P substituting for Al at the (211) twin boundary in θ-CuAl2 (2.71 solute atoms per nm²) was studied in r2SCAN meta-GGA (remark: may include another fault beside the boundary), where its shortest P–Cu interatomic distance equals 2.28 Å, its shortest P–Al interatomic distance equals 2.41 Å, its phosphorus solute charge by Bader partitioning equals -1.80 e and its change in grain boundary normal expansion with respect to the clean boundary equals 0.04 Å.

The W-P pair (W on Cu's site and P on Cu's site) in Cu (Fm-3m) (108-site supercell, 2.44 Å apart, on lattice sites 2.53 Å apart, sharing 4 host neighbours) was studied in r2SCAN meta-GGA, where its minimum P-Cu distance equals 2.49 Å and its displacement of P from the ideal lattice site equals 0.03 Å.